Calculated properties

## CaMg2Se2S in Imm2
DFT (LDA) results
electron effective mass: 0.17 m_e

## Sr2LaAgF8 in I4/mmm
HSE06+BSE results
remark: doubtful
binding energy Eb of the lowest-energy direct exciton: 2.370 eV
RI at 589 nm (incl. excitons): 1.565

## Hf2AgIn in P4/mmm
DFT-PBEsol results
intrinsic resistivity at 300 K: 23.6 uOhm cm

## BaSrSbI in R3m
DFT-HSE06 results
a: 4.968 angstrom
c-axis lattice parameter: 24.35 angstrom
calculated density: 4.533 g/cm3
average nearest-neighbor distance ⟨dNN⟩: 3.408 angstrom